Calculated properties

- InGaZnO4 (#10), Zn-site Li paired with an interstitial F atom, ordered cations, spin moment of 2 μB in the 0 charge state and 1 μB in the -1 charge state: r²SCAN (remark: the same atoms are lower as another defect; from an extrapolated curve; such values missed their lab check) relaxation energy (charge 0, from the geometry of charge -1) 0.61 eV, Huang Rhys factor (charge 0, from the geometry of charge -1) 20
- bare w-ZnO(10-10), ordered monolayer of the thiol C6HF5S (R-SH → RS* + H*, R = pentafluorophenyl, H* on a surface anion), grafting density 3.98 molecules/nm², 2 per simulation cell: rev-vdW-DF2 (remark: this kind of calculation missed its lab check) monolayer thickness (from the uncoated surface's top atom to the molecules', not counting H) 7.0 Å
- oxidative attack of H2O2 together with NH3 on the Si–Si bond of the silicon model cluster SiH(SiH3)F-SiH3 in water, stepwise oxidation mechanism, with 3 additional explicit waters, etchant as a preformed complex at 1 M: ωB97M-V/SMD//B3LYP-D4 (remark: this method missed its lab check) Gibbs energy of the reactant complex relative to the separated reactants (25 °C) 18.3 kJ/mol, Gibbs energy of the intermediate relative to the separated reactants (adduct, 25 °C) 2.1 kJ/mol, Gibbs energy of the second transition state relative to the separated reactants (Si-O forms, Si-Si breaks, O-O breaks and 2 H transfers, 25 °C) 35.8 kJ/mol, Gibbs energy of the product complex relative to the separated reactants (25 °C) -520.9 kJ/mol
- clean (0001) surface of β-Si3N4, surface Si atom (bonded to 3 N, and to O of the adsorbate; 0.2 Å below the adsorbate-free surface's top heavy atom) beside reacted Mo(CO)6 (split into C5MoO5 (on N and Si) and CO (on N and Si)), surface coverage 0.67 nm⁻²: PBEsol ΔSCF on r2SCAN+rVV10 geometries (remark: its lab check passed, but had no case like this; the surface is metastable, as it has a lower form; other products may be lower) core-level Si 2p3/2 binding energy (from the vacuum level of the adsorbate-free surface, calibrated to one measured line) 107.90 eV, core-level Si 2p3/2 binding-energy shift (relative to the substrate's own line) 1.17 eV
- O–O-preserving pathway for Ti–N cleavage by H2O2(aq) in a Ti(OH)3-NH2 cluster representing the oxidized surface of titanium nitride, 3 additional explicit waters, etchant concentration 1 mol/L, via initial coordination of the entering group to the metal: r2SCAN-D4/SMD//B3LYP-D4 (remark: this method missed its lab check; no saddle was found, so a constrained structure stands in for it; includes the metal's uptake of water; the metal may hold too few waters) Gibbs energy of the first transition state relative to the separated reactants (Ti-O forms, 25 °C) -7.1 kJ/mol
- anatase (TiO2), Ti-site Al paired with Ti-site Y, charge 0, atom: Y with 6 O at 2.11 to 2.28 Å, part of the defect: HSE06 ΔSCF on r2SCAN geometries (remark: such values missed their lab check, which had only other elements) core-level Y 3d binding-energy shift (relative to Y on Ti's site at charge -1) 0.83 eV
- Si–N scission reaction between F⁻ and a water-solvated silicon nitride cluster (Si(NH2)3-NH2), A-type (associative) path, +1 explicit H2O, 1 M etchant: LC-ωPBE-D3(BJ)/SMD//B3LYP-D4 (remark: this method missed its lab check; the change with temperature is unreliable; with so few waters the barrier may be far off; ωB97M-V's Si-N barriers are far below those from measured etch rates) log10 of the Eyring rate per bond in s⁻¹ (80 °C, 1 mol/L of etchant) 1.6
- GaN(10-10), with one NH2 on each top Ga and one H on each top N, reaction NH2* + MeOH → OMe* + NH3 (surface group's replacement), 0.99 nm² cell: RPBE//r2SCAN+rVV10 (remark: not checked against measurements) activation barrier (from the adsorbed state) 1.20 eV, transition-state energy (relative to the separated reactants) 1.09 eV, reverse barrier (from the adsorbed products) 1.20 eV
- 4H-SiC (#186), Si-site Ti paired with an interstitial O atom, 4H polytype, charge +1, spin 1/2, on the quasi-cubic site of Si, about Cs symmetry, nucleus: Si with 4 C at 1.87 to 1.91 Å, 4.75 Å from the atom with the most spin: r2SCAN on HSE06 geometries net spin on the atom (in its Voronoi cell) 0.015 electrons
- amorphous indium gallium zinc oxide with an atomic ratio of In:Ga:Zn = 1:4:1, O atom (bonded to 1 In and 2 Ga; 3.00 Å from the defect) at an O vacancy (charge +2; the missing O was bonded to 2 Ga and 1 Zn; nearest metals Ga at 2.3 Å, Zn at 2.4 Å, Ga at 2.6 Å, Ga at 3.5 Å and Ga at 3.6 Å): r²SCAN (remark: such values missed their lab check; a learned potential made the glass) quadrupole coupling C_Q of ¹⁷O 4.88 MHz, field-gradient asymmetry η 0.23
- amorphous indium gallium zinc oxide with an atomic ratio of In:Ga:Zn = 1:3:6, Ga atom (with a share of the trapped electrons; neighbours O at 1.89, 1.92 and 1.93 Å; nearest metal Zn at 2.37 Å; 3.08 Å from the defect) at an O vacancy holding one H (charge -1; as H on metal; the missing O was bonded to 2 Ga and 2 Zn; nearest metals Zn at 1.8 Å, Zn at 2.2 Å, Ga at 2.7 Å, Ga at 3.1 Å and Ga at 3.4 Å): r²SCAN (remark: a learned potential made the glass; it may ionize in a larger cell; metals trap two of the electrons, and in HSE06 such forms are almost never as stable as charge +1) gain of s electrons in the atom's sphere (relative to the same atom without the defect) 0.14
- B1 MgO, Mg-site Nb, charge +1, spin 1, about D4h symmetry, nucleus: Nb with 6 O at 2.11 to 2.18 Å, part of the defect and with the most spin: HSE (remark: transition-metal guests' couplings missed their lab check; the orbital term is left out, and may be large) axial ⁹³Nb hyperfine coupling b (A∥ = a + 2b) 48.6 MHz
- gaseous Sn(dmamp), name: (1-dimethylamino-2-methyl-2-propoxo)tin: G0W0@ωB97X-D3(BJ)//ωB97X-D3(BJ) (remark: not checked against measurements) binding energy of occupied level 13 (counted from the highest, with levels of like energy grouped) 13.4 eV, binding energy of occupied level 14 (counted from the highest, with levels of like energy grouped) 13.8 eV, binding energy of occupied level 15 (counted from the highest, with levels of like energy grouped) 14.3 eV, binding energy of occupied level 16 (counted from the highest, with levels of like energy grouped) 14.7 eV, binding energy of occupied level 17 (counted from the highest, with levels of like energy grouped) 15.2 eV, binding energy of occupied level 18 (counted from the highest, with levels of like energy grouped) 16.7 eV
- H2O* → OH* + H* on Ir(211) with 1.6 hfac ligands per nm² preadsorbed, 1.82 nm² cell, hfac: hexafluoroacetylacetonate: rev-vdW-DF2 (remark: this method missed its lab check on clean surfaces' barriers; the clean surface's cell may differ in width) energy of the transition state less that on the clean surface, both relative to the gas -0.05 eV
- elementary step Si2H6* → SiH3SiH2* + H* on the Co/Si-terminated CoSi(100) surface precovered by 1.3 iPr-amd nm⁻², 1.56 nm² cell, iPr-amd: N,N'-diisopropylacetamidinate: rev-vdW-DF2 (remark: this method missed its lab check on clean surfaces' barriers; the clean surface's cell may differ in width) energy of the transition state less that on the clean surface, both relative to the gas 0.28 eV
- P at the Ir/α-Al2O3 coincidence phase boundary, (111) plane of Ir against the Al-terminated (0001) plane of α-Al2O3, 1 solute per 0.77 nm², 3:1 surface unit cell match, twist angle 30°, Al2O3 strain -1.1% and -1.1%: RPBE (remark: not checked against measurements; an idealized interface, with no sites tried inside the Al2O3; the cell's two interfaces act on each other across the thin layer) segregation energy from a substitutional site in bulk Ir (negative if bound) (most stable site) -1.20 eV
- H_O in a-InSiO (In:Si = 5:1): DD-PBE0 (remark: a learned potential made the glass; not checked against measurements) standard deviation over sites of the reaction energy per H of filling the vacancy from H2 gas (charge 0 when empty and +1 when filled, Fermi level at the conduction band minimum) 0.54 eV, standard deviation over sites of the reaction energy per H of filling the vacancy from H2 gas (charge +2 when empty and +1 when filled, Fermi level at the conduction band minimum) 0.58 eV
- reaction Ru(dmpd)2* + O* → Ru(CH3C(CH2)CC(CH2)CH3)(dmpd)* + OH* on Ru(10-11), dmpd: 2,4-dimethylpentadienyl: harmonic transition-state theory on r2SCAN+rVV10//rev-vdW-DF2 (remark: the same calculation in rev-vdW-DF2 missed its lab check on barriers; close to its periodic image, so may depend on the cell's size) log10 of the backward rate constant in s⁻¹ (300 °C, per site at unit coverages) -23.0
- amorphous indium gallium zinc oxide with an atomic ratio of In:Ga:Zn = 1:1:2, Zn atom (neighbours O at 1.95, 1.98, 2.04 and 2.10 Å; nearest metal Zn at 2.85 Å; 3.1 Å from the defect) at an O vacancy with one H 4.7 Å away (charge 0; as H on metal; the missing O was bonded to 1 In and 2 Zn; the metals nearest to the vacant site are In at 1.6 Å, Zn at 2.2 Å, Zn at 2.4 Å, Zn at 3.1 Å and Ga at 3.4 Å): r²SCAN (remark: a learned potential made the glass; it may ionize in a larger cell; this form is never the stable one in HSE06) net s spin on the atom (in its PAW sphere) 0.001 electrons, net p spin on the atom (in its PAW sphere) 0.000 electrons, net d spin on the atom (in its PAW sphere) 0.000 electrons
- diamond-cubic Ge (Fd-3m), Mn on Ge's site, neutral, 3 unpaired electrons, 1e20 defects/cm³: HSE06 (partly with r2SCAN force constants) + T-matrix and Boltzmann transport (remark: the same calculation in r2SCAN missed its lab check; leaves out scattering by the defect's spin or reorientation; from a small supercell, whose images affect the defect strongly) lattice thermal conductivity at 200 K 41.1 W/(m K), lattice thermal conductivity at 400 K 25.0 W/(m K), lattice thermal conductivity at 600 K 18.3 W/(m K)
- Hf0.5Zr0.5O2 with the monoclinic P21/c crystal structure, in-plane cell vectors of the polar phase's (011) plane scaled by +2% biaxial strain, own orientation of lowest energy, one special quasi-random Hf16Zr16O64 cell: HSE06 on r2SCAN+rVV10 geometries (remark: not checked against measurements) highest filled level relative to the polar Pca21 film's (aligned at the anions) -0.14 eV, lowest empty level relative to the polar Pca21 film's (aligned at the anions) -0.16 eV
- rutile SnO2 (P42/mnm), C on O's site, net spin 0 μB at charge +4 and 1 μB at charge +3, in a metastable form at charge +4 and +3: DD-r2SCAN (remark: it has rearranged away from the named sites; one charge is never the lowest (negative U); the same atoms are lower as another defect; an unsure charge correction) mass-weighted displacement ΔQ between the charge states (+4/+3) 3.00 amu^½ Å, largest displacement of an atom between the charge states (+4/+3) 0.20 Å
- amorphous Ga-Zn-O with Ga:Zn = 2:1, Zn atom (bonded to 4 O; 2.28 Å from the defect) at interstitial H (charge +1; as a hydroxyl; nearest metals Zn at 2.3 Å, Ga at 2.4 Å, Zn at 2.8 Å, Ga at 3.0 Å and Ga at 3.1 Å): r²SCAN (remark: such values missed their lab check; a learned potential made the glass; the sign means little, as η is near 1) quadrupole coupling C_Q of ⁶⁷Zn -28.0 MHz, field-gradient asymmetry η 0.96
- SiF3-N(SiH3)2 + H2O reaction in aqueous solution (Si–N cleavage, silicon nitride cluster model), associative path, 1 extra explicit water, pure water: LC-ωPBE-D3(BJ)/SMD//B3LYP-D4 (remark: this method missed its lab check; ωB97M-V's Si-N barriers are far below those from measured etch rates) Gibbs energy barrier at 25 °C (largest rise from the reactants or any minimum reached first) 59.0 kJ/mol, log10 of the Eyring rate per bond in s⁻¹ (25 °C, in pure water) 2.5
- monoclinic HfO2, O-site As, threefold-coordinated O site, charge state +5, As relaxed off-site into an interstitial–vacancy-like configuration, free-carrier scattering neglected, defect concentration 1×10²⁰ cm⁻³, directionally averaged: r2SCAN + T-matrix and Boltzmann transport (remark: this method missed its lab check on dopants that give free carriers; the defect's scattering is probably a little low; the host's anharmonic force constants fit less well than usual) lattice thermal conductivity at 300 K (free paths limited by boundaries to 20 nm) 3.96 W/(m K), lattice thermal conductivity at 300 K (free paths limited by boundaries to 100 nm) 5.47 W/(m K), lattice thermal conductivity at 300 K (free paths limited by boundaries to 1000 nm) 7.36 W/(m K)
- zincblende GaAs (#216), As-site N paired with an interstitial H atom, charge 0, spin 1/2, about C3v symmetry, nucleus: As with 4 Ga at 2.43 to 2.45 Å, 2.43 Å from the atom with the most spin, mean of 3 alike: PBEsol on HSE06 geometries quadrupole coupling eQVzz/h of ⁷⁵As 11.7 MHz, net spin on the atom (in its Voronoi cell) 0.047 electrons
- the reaction CHCCHCHCHO* + O* → CHCCHCHCO* + OH* on Pt(111): rev-vdW-DF2 (remark: not checked against measurements) reaction energy (each species adsorbed separately) -0.69 eV
- intermediate local minimum on the PES of the gas-phase insertion AlF3 + GeH2 → Al(GeH2F)F2, total spin 0, having both the existing and the new bonds: r2SCAN-D4//ωB97X-D3(BJ) (remark: not checked against measurements) enthalpy at 298 K relative to the separated reactants -126.8 kJ/mol
- fluorite CaF2, interstitial Pt atom: r2SCAN with HSE06 band edges (remark: a lower state may be missing; the guest may have taken a host atom's site; spin-orbit coupling matters here, and is left out; less sure for a partly filled d or f shell; an unsure finite-size correction; the carriers may be the host's own; a charge may not be stable; the host's gap may be too narrow) transition level above valence band (+4/+3) 1.81 eV, transition level below conduction band (+4/+3) 7.63 eV
- ordered In0.5Al0.5P (#115), In-site Na: HSE (remark: a further charge may be stable) highest stable charge 1 e, lowest stable charge -2 e
- ordered Hf0.5Zr0.5O2 (#7), Hf-site La paired with an interstitial H atom, polar orthorhombic phase, Hf and Zr in alternate (001) planes, charge -1, spin 1/2, about C1 symmetry, nucleus: O with 1 H at 1.02 Å, 1 Hf at 2.09 Å, 1 Zr at 2.22 Å and 1 La at 2.48 Å, 3.51 Å from the atom with the most spin: HSE (remark: this charge is never the stable one) isotropic ¹⁷O hyperfine coupling a -74.8 MHz, axial ¹⁷O hyperfine coupling b (A∥ = a + 2b) -11.6 MHz, quadrupole coupling eQVzz/h of ¹⁷O -6.32 MHz, field-gradient asymmetry η 0.58, net spin on the atom (in its Voronoi cell) 0.071 electrons, net s spin on the atom (in its PAW sphere) 0.008 electrons
- TiF4(ads) → TiF3(ads) + F(ads) on TiSi2(111) (C54 phase, Si termination, H precoverage 17.6 nm⁻²), surface cell area 1.36 nm²: rev-vdW-DF2 (remark: this method missed its lab check on clean surfaces' barriers; the surface itself rearranges; the layer has a lower arrangement that the search missed; the layer rearranges into a higher form than its reference, and a lower one may exist; the search may have missed a lower arrangement of the layer; may include a further rebuilding of the surface) activation barrier from the adsorbed reactant 0.92 eV